amorphous Si$_{3}$N$_{4}$ with surface densities of 4.3 NH$_{2}$ and 4.3 NH per nm², bis(cyclopentadienyl)ruthenium adsorbed on a full inhibitor layer of acetylacetone (enol) (bound by Hacac + NH2* → C5H7O2* + NH3; 3.4 per nm²), less one molecule per cell,, simulation cell cross-section 1.16 nm²; transition-state theory on ωB97M-V//r²SCAN+rVV10 (remark: not checked against measurements; one patch of a glass that a learned potential made; the slab has a lower form; with estimated vibrations); Arrhenius activation energy for molecular desorption (250 °C) 0.69 eV; common logarithm of k$_{des}$ in s⁻¹ for the molecularly adsorbed species leaving intact at 150 °C 8.0; common logarithm of k$_{des}$ in s⁻¹ for the molecularly adsorbed species leaving intact at 250 °C 9.6; common logarithm of k$_{des}$ in s⁻¹ for the molecularly adsorbed species leaving intact at 350 °C 10.7
amorphous SiO$_{2}$ with 4.1 OH per 100 Å² of surface, Mo(CO)6 adsorbed on a full inhibitor layer of HCOOH (bound by HCOOH + OH* → CHO2* + H2O; 4.1 per nm²), simulation cell cross-section 1.45 nm²; transition-state theory on ωB97M-V//r²SCAN+rVV10 (remark: not checked against measurements; one patch of a glass that a learned potential made; the slab has a lower form; with estimated vibrations); Arrhenius activation energy for molecular desorption (250 °C) 0.47 eV; common logarithm of k$_{des}$ in s⁻¹ for the molecularly adsorbed species leaving intact at 150 °C 10.8; common logarithm of k$_{des}$ in s⁻¹ for the molecularly adsorbed species leaving intact at 250 °C 11.9; common logarithm of k$_{des}$ in s⁻¹ for the molecularly adsorbed species leaving intact at 350 °C 12.6